DFT results

hexagonal TiTa₃B₈ [P6/mmm, hexagonal]
functional: r2SCAN meta-GGA
interband imaginary permittivity ε″ at 0.5 eV: 93
interband imaginary permittivity ε″ at 0.75 eV: 41
interband imaginary permittivity ε″ at 1 eV: 30
interband imaginary permittivity ε″ at 1.25 eV: 24
interband imaginary permittivity ε″ at 1.5 eV: 19
interband imaginary permittivity ε″ at 2 eV: 18